Simulation summary

Ag2BeSe4Sn (I-4) / GGA-PBEsol / mean electron effective mass: 0.06 m_e
Cu2Lu2PbS6Sr (Amm2), -0.75% strain applied along the [100] axis / r²SCAN / mean electron effective mass: 0.65 m_e
Sr2ZnPAs (Cmc21) / mBEEF / mean electron effective mass: 0.22 m_e
iron disilicide (FeSi2) (Cmce), -1% equibiaxial strain in (010) / GGA-PBEsol (remark: doubtful: two programs disagree under PBEsol) / mean electron effective mass: 4.79 m_e
HgTe6Zn5 (P3m1) / GGA-PBEsol / mean electron effective mass: 0.06 m_e
Li2MgPbS4 (I-42m) / PBEsol+D3 / mean electron effective mass: 0.30 m_e
GePb4S5 (I4) / DFT-LDA / mean electron effective mass: 0.31 m_e
SnGeSeTe (R3m) / r²SCAN / mean electron effective mass: 0.24 m_e
AlCu2GaSe2Te2 (C2) / LDA+U / mean electron effective mass: 0.08 m_e
Cl5La3O4Ti (Pnma), -1% equibiaxial strain in (100) / r²SCAN / mean electron effective mass: 2.33 m_e
carbon disulfide (CS2) (Pbcn), 1.5 GPa / r2SCAN+D3(BJ) (remark: doubtful) / mean electron effective mass: 1.08 m_e
pyrite-type platinum pernitride, +0.5% strain applied along the [001] axis / GGA-PBEsol (remark: doubtful) / mean electron effective mass: 0.69 m_e
CNaO5Pu (P63/mmc), +1.2% equibiaxial strain in (11-20) / GGA-PBEsol / mean electron effective mass: 4.76 m_e
Pb2HgS2I2 (C2/m) / DFT-LDA / mean electron effective mass: 0.26 m_e
GaGeKO4 (I-4) / M11-L / mean electron effective mass: 0.46 m_e
CdHg2MgS4 (R3m) / mBJ / mean electron effective mass: 0.20 m_e